Computed values

orthorhombic Cu1 Pd2 Sn1 in Pmmn; LDA (VWN); calculated band gap: 0.00 eV